First-principles data

non-crystalline InGaZnO4, Ga atom (bonded to 4 O and 1 H; to 4 O without the defect; 1.86 Å from the defect) at an O vacancy holding one H (charge +1; as H on metal; the missing O was bonded to 1 Ga and 2 Zn; nearest metals Zn at 1.9 Å, Zn at 2.1 Å, Ga at 2.1 Å, Zn at 2.8 Å and In at 3.3 Å) by LAK on r2SCAN geometries (remark: such values missed their lab check; a learned potential made the glass; includes a lasting rearrangement of the glass) => ⁷¹Ga NMR quadrupolar coupling parameter C_Q -16.7 MHz
amorphous In-Ga-Zn-O (In:Ga:Zn = 1:2:1), Ga atom (bonded to 4 O; 2.53 Å from the defect) at interstitial H (charge -1; as a hydroxyl; nearest metals Ga at 2.5 Å, Ga at 2.6 Å, Ga at 2.6 Å, In at 2.7 Å and Ga at 3.4 Å) by LAK on r2SCAN geometries (remark: such values missed their lab check; a learned potential made the glass; metals trap two of the electrons, and in HSE06 such forms are almost never as stable as charge +1; includes a lasting rearrangement of the glass) => ⁷¹Ga NMR quadrupolar coupling parameter C_Q -16.2 MHz